DFT results

Q: What does HSE06 ΔSCF give for a Zr atom (bonded to 7 O at 2.03 to 2.26 Å; 5.4 Å from the defect's centre; 6.3 Å into the orthorhombic Hf0.5Zr0.5O2 from the interface) at interstitial H (charge +1; 2.2 Å into the orthorhombic Hf0.5Zr0.5O2 from the interface) in a stack of orthorhombic Hf0.5Zr0.5O2(100) on amorphous SiO2 (remark: atoms' shifts narrowly missed their lab check; one small model of the interface; the alloy is an ordered stand-in)?
A: The core-level Zr 3d binding-energy shift (relative to the mean line inside the orthorhombic Hf0.5Zr0.5O2 without the defect) is 0.15 eV.

Q: What does PBEsol ΔSCF on r2SCAN geometries give for a substitutional tantalum impurity at the hafnium site in HZO (Pc, No. 7) (polar orthorhombic phase, Hf and Zr in alternate (001) planes, charge +1, atom: Zr with 7 O at 2.08 to 2.26 Å, 3.7 Å from the defect) (remark: such values missed their lab check, which had only other elements)?
A: The change in zirconium 3d binding energy from its perfect-crystal value is 0.22 eV.

Task: estimate the r2SCAN ΔSCF result for a Zr atom (bonded to 8 O at 2.10 to 2.53 Å; 3.2 Å from the defect's centre; 3.0 Å into the monoclinic ZrO2(010) from the electrode's outer plane) at H on O's site (2.0 Å into the monoclinic ZrO2(010) from the electrode's outer plane) in a stack of m-phase ZrO₂(010) film between TiN(001) contacts with 5.5 added oxygen atoms per square nanometer (remark: atoms' shifts narrowly missed their lab check; one small model of the interface; includes a wider rearrangement of the stack; atoms move off their sites; without the defect, a final state screened by an electron from the metal, up to 1 eV under the poorly screened one; a final state screened by an electron from the metal, up to 1 eV under the poorly screened one).
Answer: Zr 3d chemical shift relative to the same atom in the absence of the defect 0.17 eV

Task: estimate the PBEsol ΔSCF on r2SCAN geometries result for an interstitial sodium atom neighboring a substitutional zirconium impurity at the silicon site in low quartz (silica) (charge +1, atom: Zr with 4 O at 1.92 to 1.98 Å, part of the defect) (remark: such values missed their lab check, which had only other elements).
Answer: Zr 3d core-level shift with respect to Zr_Si in the 0 charge state 1.10 eV